Task: estimate the DFT (r2SCAN) result for the F–Al complex (F_i–Al_Si) in 4H-silicon carbide (space group #186) (4H polytype, charge 0, on the Si site with 4 C at 1.88 to 1.89 Å) (remark: such values missed their lab check).
Answer: Si 2p BE(defective) − BE(pristine), initial state only, single atom, higher-valued of 2 kinds of site at 3.2 Å from the defect centre 0.01 eV, ΔEB(C 1s) w.r.t. perfect bulk (initial-state approx., 1 atom, 3.2 Å from defect center) 0.41 eV, Si 2p core-electron binding energy shift ΔCEBE referenced to defect-free bulk (initial-state model, mean of 2 atoms at a distance of 3.3 Å from the defect centre) -0.07 eV, C 1s core-electron binding energy shift ΔCEBE referenced to defect-free bulk (initial-state model, mean of 2 atoms at a distance of 3.4 Å from the defect centre) 0.15 eV and ΔEB(Si 2p) w.r.t. perfect bulk (initial-state approx., 1 atom, 5.1 Å from defect center) 0.21 eV

Task: estimate the DFT (r2SCAN) result for the La–F complex (La_Zr–F_O) in zircon (ZrSiO4) (charge 0) (remark: such values missed their lab check; the frozen core may make Si's shifts 10 to 20% too large).
Answer: ΔEB(Si 2p) w.r.t. perfect bulk (initial-state approx., 1 atom, 2.8 Å from defect center) 0.80 eV